With ωB97X-D3(BJ), we obtain for the gas-phase insertion reaction of SiHCl with WOCl4 giving WO(SiHCl2)Cl3 a Hirshfeld charge on the W in the product of 0.57 e and a Hirshfeld charge on the Si in the product of 0.21 e.